DFT results

At the HSE06+D3 level, H5NBr2 [Imm2] (remark: without LO-TO splitting) shows a highest-frequency Γ mode without LO–TO splitting of 3329 cm-1.